Calculated properties

monoclinic C2Br4S2 (space group P2_1/c), lattice fixed to that of C2Cl4S2
functional: evGW0@r²SCAN
calculated band gap: 4.30 eV

monoclinic YScAl2N4 (space group C2/m), +4.5% (001) biaxial strain
functional: LMBJ
calculated minimum direct energy gap: 2.325 eV

hexagonal Ru2Pt (space group P6_3/mmc)
functional: vdW-DF-cx
cell volume per atom: 14.0 Å³/atom

rhombohedral AuGeP (space group R3m)
functional: LDA
density of states N(E) averaged over approximately EF ± 0.2 eV: 0.336 states/eV per atom
average Fermi velocity: 9.934 10⁵ m/s

trigonal Lu2S2Te (space group P-3m1)
functional: LDA
formation enthalpy: -1.84 eV/atom

rhombohedral Pb3MoO6 (space group R-3)
functional: MS1
remark: doubtful: it includes the strain energy of another functional's geometry
formation enthalpy: -1.43 eV/atom

tetragonal Au3AsTe4 (space group I-42m)
functional: PBEsol
remark: without LO-TO splitting
highest phonon wavenumber at q = 0 (without LO–TO splitting): 171 cm^-1

monoclinic BaCa4Te5 (space group C2/m), -1.5% (001) biaxial strain
functional: r2SCAN
cell volume per atom: 34.0 Å³/atom

Cd6TeSe5 (space group Cm)
functional: PBEsol
cell volume per atom: 29.1 Å³/atom

InB3N2Sb2 (space group P-4m2)
functional: HSE06
cell volume per atom: 14.1 Å³/atom

orthorhombic sulfur dioxide (space group P2_12_12_1), at a pressure of 8 GPa
functional: HSE06+D3(BJ)
calculated band gap: 3.41 eV

rhombohedral MgCd4S2Te3 (space group R3m)
functional: PET-MAD-S 1.6 (machine-learned potential)
bulk modulus K: 43 GPa